DFT results

DFT-r2SCAN predicts that a Ba3HfTa2S9(10-10) slab (No. 194) has an E_vac − E_VBM of 4.39 eV.

DFT-r2SCAN predicts that a LaGdAl2O6(10-14) slab (No. 155) has an E_vac − E_VBM of 6.52 eV.

DFT-r2SCAN gives a willemite-II silicon nitride(110) slab an E_vac − E_VBM of 7.36 eV.

DFT-r2SCAN gives a W2Si3O12(110) slab (No. 15) an E_vac − E_VBM of 7.04 eV.

DFT-r2SCAN predicts that a MgZr(BO3)2(01-12) slab (No. 148) has an E_vac − E_VBM of 8.04 eV.

r²SCAN+rVV10 gives an Au2SbAsTe2(001) slab (No. 4) an E_vac − E_VBM of 4.99 eV.

DFT-r2SCAN predicts that the (101) surface of MgI2 (P42/mnm) has an E_vac − E_VBM of 6.45 eV.

DFT-r2SCAN predicts that a ZnBi2(001) slab (No. 92) has an E_vac − E_VBM of 4.16 eV.